First-principles data

formula, symmetry, experiment, method, remark, electron effective mass m* [m_e]
Ba2Bi2Mg, "Ibam, orthorhombic", -, DFT (PBEsol), -, 0.31
HfMoO4, I41/amd, -, r2SCAN meta-GGA, -, 1.03
AgSe2Y, "P2/m, monoclinic", -, r2SCAN meta-GGA, -, 0.57
ordered AlP0.6As0.4, "C2, monoclinic", -, DFT (PBEsol), doubtful, 0.31
rock salt barium oxide, -, "BaO (phase not stated): electron mass 0.86 m_e (500 to 700 K, polaron, Hall mobility)", rev-vdW-DF2, -, 0.50
AuBr7Cs2, "I4/mmm, tetragonal", -, DFT (PBEsol), -, 0.28
Al5GaSe6, "Cm, monoclinic", -, r2SCAN+D3(BJ), doubtful, 0.44
BaBiHMg, "P3m1, trigonal", -, HISS, -, 0.24